Calculated properties

Calculations on Cu incorporated on the Ga sublattice (CuGa) in zincblende GaP in #216 (net charge -2 e) with r2SCAN (remark: such values missed their lab check, which had only other elements; one k-point can split like atoms by about 0.3 eV) yield an initial-state P 2p binding-energy shift from the perfect crystal (mean over 4 atoms 2.3 Å from the defect's centre) of -1.07 eV and an initial-state Ga 2p binding-energy shift from the perfect crystal (mean over 12 atoms 3.8 Å from the defect's centre) of -0.69 eV.